crystal  space group  theory  result
Ta3CN2  Ima2  SCAN  D(E) averaged from about 0.4 eV below to about 0.4 eV above E_F 0.214 states/eV per atom
Ga₅N₃As₂  R3m  DFT (r2SCAN)  ΔH_f -0.21 eV/atom